DFT results

* gaseous MnCp(CO)(NH3), name: ammine(carbonyl)(cyclopentadienyl)manganese: B2GP-PLYP-D3(BJ)//ωB97X-D3(BJ) (remark: the singlet is spin-contaminated, so the true gap is probably about twice this; a ground state's spin is unsure; spin-contaminated) electronic energy of the singlet relative to the triplet -0.38 eV